- BiCuOTe (P4/nmm), neutral vacant Te site (Vac$_{\mathrm{Te}}$), relative to the pure elements, supercell of 32 atoms: SevenNet-0 (machine-learned potential) formation energy 2.20 eV